Computed values

| crystal | symmetry | method | shear modulus μ [GPa] | tensile modulus [GPa] |
|---|---|---|---|---|
| MgAg2Au | I4/mmm | DFT (r2SCAN) | 32 | 87 |